Computed values

AlN(10-10) passivated with one NH2 group on every outermost Al and one H atom on every outermost N, band of the scissor of NH2 bonded to Al (6 modes per cell), 0.9 nm² per periodic cell by GGA-PBEsol -> harmonic vibrational frequency (intensity-weighted average) 1489 1/cm
diamond cubic Si (Fd-3m), O on Si's site, charge +1, C2v symmetry, local vibrational mode: the 2nd highest of 2 by PBEsol at r2SCAN's lattice -> harmonic mode frequency ω (64-site supercell, Brillouin zone sampled at one point) 535 1/cm
sapphire (Al2O3), substitutional C impurity at the O site adjacent to a substitutional Ge impurity at the Al site, charge -1, C1 symmetry, local vibrational mode: the highest of 2 by r2SCAN meta-GGA (remark: its lab check passed, but had no case like this) -> ω_harm 1086 1/cm, harmonic vibrational wavenumber after ¹²C → ¹³C isotopic substitution of the defect's C 1048 1/cm
wurtzite GaN (P63mc), S on N's site next to interstitial H, charge 0, Cs symmetry, local vibrational mode: the 3rd highest of 3 by PBEsol at r2SCAN's lattice -> ω_harm 1158 1/cm
gaseous Ga(NH2), name: amidogallium by ωB97X-D3(BJ) -> ω_1 (harmonic, 6 modes in ascending order) 328 1/cm, ω_2 (harmonic, 6 modes in ascending order) 490 1/cm, ω_3 (harmonic, 6 modes in ascending order) 624 1/cm, ω_4 (harmonic, 6 modes in ascending order) 1553 1/cm, ω_5 (harmonic, 6 modes in ascending order) 3564 1/cm, ω_6 (harmonic, 6 modes in ascending order) 3662 1/cm
gaseous LaBr3, name: lanthanum tribromide by ωB97X-D3(BJ) -> ω_1 (harmonic, 6 modes in ascending order) 9 1/cm, ω_2 (harmonic, 6 modes in ascending order) 44 1/cm, ω_3 (harmonic, 6 modes in ascending order) 47 1/cm, ω_4 (harmonic, 6 modes in ascending order) 206 1/cm, ω_5 (harmonic, 6 modes in ascending order) 261 1/cm, ω_6 (harmonic, 6 modes in ascending order) 261 1/cm
hydroxylated monoclinic HfO2(-111), with 2.3 terminal OH and 2.3 bridging OH per nm², band of the bend of OH bonded to two Hf (the lower in wavenumber of 2 such; 2 modes per cell) at the reacting site before the step O-H* + MoO2Cl2 → O-MoO2Cl* + HCl, 1.3 nm² cell by rev-vdW-DF2 (remark: such values missed their lab check in r2SCAN+rVV10) -> harmonic vibrational frequency (intensity-weighted average) 939 1/cm
ZnO, substitutional F impurity at the O site adjacent to a substitutional N impurity at the O site, charge 0, Cs symmetry, local vibrational mode: the 2nd highest of 4 by r2SCAN meta-GGA (remark: its lab check passed, but had no case like this) -> ω_harm 651 1/cm, harmonic mode frequency ω (72-site supercell, Brillouin zone sampled at one point) 653 1/cm, harmonic frequency ω with nitrogen-15 substituted for the defect's nitrogen-14 atom 633 1/cm
gaseous CH2F⁻, singlet, anion of: fluoromethyl radical by ωB97X-D3(BJ) -> ω_1 (harmonic, 6 modes in ascending order) 745 1/cm, ω_2 (harmonic, 6 modes in ascending order) 1126 1/cm, ω_3 (harmonic, 6 modes in ascending order) 1200 1/cm, ω_4 (harmonic, 6 modes in ascending order) 1420 1/cm, ω_5 (harmonic, 6 modes in ascending order) 2825 1/cm, ω_6 (harmonic, 6 modes in ascending order) 2878 1/cm
gaseous SnH2F, name: fluorodihydridotin by ωB97X-D3(BJ) -> ω_1 (harmonic, 6 modes in ascending order) 509 1/cm, ω_2 (harmonic, 6 modes in ascending order) 581 1/cm, ω_3 (harmonic, 6 modes in ascending order) 608 1/cm, ω_4 (harmonic, 6 modes in ascending order) 702 1/cm, ω_5 (harmonic, 6 modes in ascending order) 1872 1/cm, ω_6 (harmonic, 6 modes in ascending order) 1912 1/cm
4H-SiC, substitutional Cl impurity at the C site adjacent to an interstitial H atom, 4H polytype, charge -1, C1 but nearly Cs symmetry, local vibrational mode: the 3rd highest of 3 by r2SCAN meta-GGA -> ω_harm 1413 1/cm, ω_harm (defect H → D) 1047 1/cm
h-BN (P63/mmc), interstitial H, at the measured lattice, charge -1, C3v symmetry, local vibrational mode: the only one, mainly a stretch of B-H by HSE06 hybrid DFT -> ω_harm 2594 1/cm
beta-Ga2O3 (C2/m), Si on Ga's site next to interstitial H, charge 0, at a 4-fold site of Ga, C1 symmetry, local vibrational mode: the 3rd highest of 5, a bend or wag of H across its bonds to Si and Ga by PBEsol at r2SCAN's lattice -> ω_harm 1124 1/cm
amorphous SiO2 with 4.1 OH/nm², band of the Si-O stretch of OH bonded to Si (mixed with the motion of the slab's own bonds; the lower in wavenumber of 2 such; one mode per cell) at the reacting site after the step O-H* + Hf(NEtMe)4 → O-Hf(NEtMe)3* + HNEtMe, 1.5 nm² per periodic cell by rev-vdW-DF2 (remark: such values missed their lab check in r2SCAN+rVV10; one small patch, and a learned potential made the glass; the product may have lower forms) -> harmonic vibrational wavenumber ν̃ 902 1/cm
gaseous SnBr2I, name: dibromoiodotin by ωB97X-D3(BJ) -> ω_1 (harmonic, 6 modes in ascending order) 55 1/cm, ω_2 (harmonic, 6 modes in ascending order) 63 1/cm, ω_3 (harmonic, 6 modes in ascending order) 83 1/cm, ω_4 (harmonic, 6 modes in ascending order) 209 1/cm, ω_5 (harmonic, 6 modes in ascending order) 264 1/cm, ω_6 (harmonic, 6 modes in ascending order) 276 1/cm
bare (0001)-oriented Ru, band of the B-F stretch of F bonded to B (one mode per cell) at the reacting site before the step F* + BF2* → BF3 (earlier: BF3 dissociates at its bond to F), 1.0 nm² per periodic cell by rev-vdW-DF2 (remark: such values missed their lab check in r2SCAN+rVV10) -> harmonic vibrational wavenumber ν̃ 1199 1/cm
β-Si3N4(0001) covered with NH2 (6.0 nm⁻²) and NH (6.0 nm⁻²), band of the rock of NH2 bonded to Mo (one mode per cell) at the reacting site after the step N-MoF5* + NH3 → N-MoF4(NH2)* + HF (earlier: MoF6 binds at N-H and loses F as HF; one surface proton had also moved), 1.5 nm² per periodic cell by r2SCAN+rVV10 (remark: such values missed their lab check in r2SCAN+rVV10; the product may have lower forms) -> harmonic vibrational wavenumber ν̃ 723 1/cm
gaseous RuOCl⁺, singlet, cation of: chlorooxoruthenium by ωB97X-D3(BJ) -> ω_1 (harmonic, 3 modes in ascending order) 150 1/cm, ω_2 (harmonic, 3 modes in ascending order) 496 1/cm, ω_3 (harmonic, 3 modes in ascending order) 1213 1/cm
gaseous NbBr2, name: niobium dibromide by ωB97X-D3(BJ) -> ω_1 (harmonic, 3 modes in ascending order) 21 1/cm, ω_2 (harmonic, 3 modes in ascending order) 230 1/cm, ω_3 (harmonic, 3 modes in ascending order) 336 1/cm
molybdenite (MoS2) (No. 194), substitutional Nb impurity at the Mo site adjacent to an interstitial H atom, 2H polytype, at the measured lattice, charge 0, Cs symmetry, local vibrational mode: the highest of 3, mainly a stretch of S-H by HSE06 hybrid DFT (remark: the structure may be metastable in r2SCAN) -> ω_harm 2536 1/cm
clean Si0.75Ge0.25(001)-2×1, band of the rock of GeH3 bonded to Si (mixed with the motion of the slab's own bonds; 2 modes per cell) at the reacting site after the step GeH4(g) → GeH3* + H* (at the two atoms of one dimer (bare Si and bare Si)), 2.4 nm² per periodic cell by r2SCAN+rVV10 (remark: the product may have lower forms) -> harmonic vibrational frequency (intensity-weighted average) 469 1/cm, harmonic wavenumber ν̃ of the deuterated analogue (D instead of H) 386 1/cm
monoclinic ZrO2 (No. 14), substitutional C impurity at the O site adjacent to an interstitial H atom, charge -1, at a 4-fold site of O, C1 symmetry, local vibrational mode: the 2nd highest of 2, a bend or wag of H across its bond to C by PBEsol at r2SCAN's lattice (remark: the structure may be metastable in r2SCAN) -> ω_harm 955 1/cm
monoclinic InGaZnO4 (No. 10), substitutional N impurity at the O site adjacent to a vacant In site, Ga and Zn ordered in rows, charge +4, C1 symmetry, local vibrational mode: the 4th highest of 5 by r2SCAN meta-GGA (remark: its lab check passed, but had no case like this; the structure may be metastable in r2SCAN) -> ω_harm 776 1/cm, harmonic frequency ω with nitrogen-15 substituted for the defect's nitrogen-14 atom 756 1/cm
gaseous HOI, name: hypoiodous acid by ωB97X-D3(BJ) -> ω_1 (harmonic, 3 modes in ascending order) 632 1/cm, ω_2 (harmonic, 3 modes in ascending order) 1107 1/cm, ω_3 (harmonic, 3 modes in ascending order) 3852 1/cm